DFT results

When the (001) surface of Au2Ag3 (C2/m) (13.6 Å film) is calculated with EAM (force field), the surface energy σ is 1.1 J/m^2.

When a (100) surface slab of Mg3Hf2TiN6 (about 13 Å thick (on the ordered crystal's own axes), with Zn for the outermost Mg) is calculated with GW (G₀W₀@r2SCAN), the computed minimum direct band gap is 2.433 eV.

When AgCuAl6 (Fm-3m, No. 225) is calculated with N12 (remark: doubtful), the electronic density of states near the Fermi level (within about 0.4 eV) is 0.389 states/eV per atom.

We ran r2SCAN meta-GGA on a neutral Sr-site vacancy (V_Sr) in Sr2Pt4Zn3In (P-4m2, No. 115) (30-atom cell) and found that its electronic density of states near the Fermi level (within about 0.4 eV) is 0.307 states/eV per atom.

When VMnFeGa (F-43m, No. 216) is calculated with PET-OMat-S (machine-learned potential), the bulk modulus B0 is 193 GPa.

We ran TM on the (11-20) face of lutetium scandate (P63/mmc, No. 194) (3.5 Å film) and found that its E_vac − E_VBM is 5.6 eV.

When ZrAlMoN3 (I4mm, No. 107) is calculated with DFT (PBEsol), the computed band gap Eg is 0.0 eV.

When the (11-20) surface of PtB (P-3m1) (4.6 Å film) is calculated with DFT (PBEsol) (remark: doubtful), the E_vac − EF is 5.3 eV.

We ran HSE06 hybrid DFT on Hf2Sn2S3Se5 (P3m1, No. 156) and found that its computed largest energy gap near the Fermi level is 1.232 eV and its computed highest occupied to lowest unoccupied eigenvalue gap is 1.232 eV.

When a neutral Mg-on-In antisite defect (Mg_In) in Mg7In2 (P-31m, No. 162) (27-atom cell) is calculated with r2SCAN meta-GGA, the mean radial shift ⟨Δr⟩ of the defect's first neighbours (negative if inward) is -0.005 Å and the greatest distance moved by any host atom is 0.090 Å.

We ran WC on nickel(III) phosphate (I41md, No. 109) and found that its largest local spin magnetic moment μ_spin is 0.828 μB.

When the (11-20) face of NiCu5 (P-3m1, No. 164) (3.8 Å film) is calculated with r2SCAN+rVV10 (remark: doubtful: it includes the strain energy of another functional's geometry), the surface energy σ is 2.2 J/m^2.